Within HSE06 hybrid DFT, Cd<sub>Ga</sub> in beta-gallium sesquioxide (q = -1 defect at the Ga(oct) position) is found to have a 5th to 6th shortest Cd–O interatomic distance of 2.31 Å and a radial spring constant between cadmium and the 5th to 6th closest oxygen atoms of 3.0 eV/Å².
A C atom (bonded to 3 H and N; one of 2 alike) of intact adsorbed HNMe2 on a-HfO<sub>2</sub> (6.7 F/nm²) (surface coverage 0.84 nm⁻²) was studied in HSE06 ΔSCF on r2SCAN+rVV10 geometries (remark: its lab check passed, but had no case like this; one small patch, and a learned potential made the glass; the surface is metastable, as it has a lower form; a bond of the surface opens), where its E<sub>B</sub>(C 1s) (adsorbate-free surface E<sub>vac</sub> = 0, calibrated to one experimental line) equals 291.57 eV.
Within r2SCAN on r2SCAN+rVV10 geometries, a surface O atom (bonded to 2 Zn, and to B of the adsorbate; 1.8 Å below the adsorbate-free surface's top heavy atom) beside reacted B2H6 (rearranged) on fluorinated wurtzite ZnO(10-10), with 11.9 F per nm² (coverage 0.75 per nm²) (remark: the surface is metastable, as it has a lower form; other products may be lower) is found to have a ground-state QTAIM charge of O of -1.43 e and a Bader charge of O with the core hole (hole charge included) of -0.86 e.
Br<sub>O</sub> in bixbyite diindium trioxide (charge +2, spin 1/2, about C1 symmetry, nucleus: O with 4 In at 2.12 to 2.25 Å, 2.69 Å from the atom with the most spin) was studied in HSE06 hybrid DFT, where its integrated p spin density inside the atomic PAW sphere equals 0.054 electrons.
the reaction [Zr(OH)<sub>4</sub>(H<sub>2</sub>O)<sub>2</sub>] + C<sub>6</sub>H<sub>5</sub>NO<sub>2</sub> ⇌ [Zr(C<sub>6</sub>H<sub>4</sub>NO<sub>2</sub>)(OH)<sub>3</sub>(H<sub>2</sub>O)] + 2 H<sub>2</sub>O in aqueous solution (ligand, in any protonation state: picolinate) was studied in ωB97M-V/SMD//B3LYP-D4 with 12 explicit outer waters plus a DLPNO-CCSD(T) correction found without them (remark: not checked against measurements, and ωB97M-V/SMD's mean absolute error on binding constants is 2.5 log units), where its common logarithm of the reaction equilibrium constant at 25 °C equals 8.2.
the reaction Ru(C6H6)(chd)* → Ru(cyclo[CCHCHCHCHCH])(chd)* + H* on Ru(0001) precovered with 1.3 C6H6 per nm² (1.59 nm² cell, chd: 1,3-cyclohexadiene) was studied in harmonic transition-state theory on optB88-vdW//rev-vdW-DF2 (remark: the same calculation in rev-vdW-DF2 missed its lab check on clean surfaces' barriers; an adsorbate's ring lies on the surface, and has nearly left its metal; the barrier may be too high, as the path starts above the reactants' lowest state), where its log10 of the backward rate constant in site⁻¹ s⁻¹ at 300 °C and unit coverages equals -12.0.
Within r2SCAN-D4//ωB97X-D3(BJ), the gas-phase dissociative electron attachment e⁻ + SbCl2(NEtMe) → SbCl2 + NEtMe⁻ (remark: not checked against measurements) is found to have a 0 K thermochemical threshold energy of 1.66 eV.
Within DD-PBE0 on HSE06 geometries, N on O's site next to a vacancy of Al in θ-Al2O3 in C2/m (charge +3, spin 1/2, on the Al site with 4 O at a mean 1.77 Å and the O site with 3 Al at a mean 1.83 Å, about Cs symmetry, nucleus: N with 3 O at 1.32 to 1.34 Å, part of the defect and with the most spin) is found to have an a<sub>iso</sub>(¹⁴N) of 128 MHz, a nitrogen-14 anisotropic hyperfine parameter (A∥ − a)/2 of 33.3 MHz, an e²Qq/h (¹⁴N) of -5.36 MHz and a net spin within the atom's Voronoi cell of 0.517 electrons.